At the r²SCAN+rVV10 level, a hexagonal wurtzite Al0.67Sc0.33N(0001) slab between the Ti-terminated (111) surfaces of two TiN electrodes shorted together (8 cation planes thick, ordered alloy with zigzag chains of the rarer cation, rock-salt TiN strained to fit the film, abrupt single-domain model, with Ta in place of the metal of the electrode's first plane at its top interface, polarized away from the top interface, at the interface that the polarization points away from) (remark: not checked against measurements; the electrode is strained by up to 5.6%; an electrode reconstructed) shows an areal density of contacts from the film's N to the electrode's Ta of 25.3 per nm², a shortest length of contacts from the film's N to the electrode's Ta of 2.27 Å, a mean length of contacts from the film's N to the electrode's Ta of 2.35 Å, an areal density of contacts from the film's Al to the electrode's Ta of 18.1 per nm², a shortest length of contacts from the film's Al to the electrode's Ta of 2.69 Å and a mean length of contacts from the film's Al to the electrode's Ta of 3.00 Å.